Computed values

Crystal  Case  Theory  Remark  Shift in the O K-edge absorption threshold with respect to the same atom without the defect [eV]  E_centroid(with defect) − E_centroid(without defect) for the same atom's O K-edge absorption [eV]
amorphous InGaZnO4 (cooled at 3 K/ps)  O atom (neighbours In at 2.16 Å (which has 6 O), In at 2.18 Å (6 O), In at 2.19 Å (6 O); 3.76 Å from the defect) at an O vacancy (charge 0; the missing O was bonded to 2 Ga and 1 Zn; nearest metals Zn at 1.4 Å, Ga at 1.6 Å, Ga at 2.6 Å, Ga at 3.2 Å and Zn at 3.5 Å)  LAK with a full core hole on r²SCAN geometries  such values missed their lab check; a learned potential made the glass  -0.59  -0.22